First-principles data

ZrSc2Te4 (#65) by r2SCAN+rVV10 → weighted surface energy of the Wulff shape 0.52 J m-2, percentage of total facet area from the dominant form in the equilibrium morphology 53 %, equilibrium crystal shape (ECS) flatness 1.02, elongation of the Wulff shape 1.01, equilibrium crystal shape (ECS) sphericity Ψ 0.85, formation energy E_f of 5 nm NPs -1.155 eV per atom
MgAg2Cl4 (#227) by r2SCAN+rVV10 → total magnetic moment per atom 0.00 Bohr magnetons per atom
Th4Al3 (I-43d) by r2SCAN+rVV10 → formation energy -0.12 eV per atom
hexagonal GeSb4Te7 (#164) by vdW-DF-cx, with faces that a learned potential relaxed and DFT didn't → nanoparticle formation energy ΔE_f at a size of 5 nm, using slab models relaxed only with a machine-learned interatomic potential -0.027 eV per atom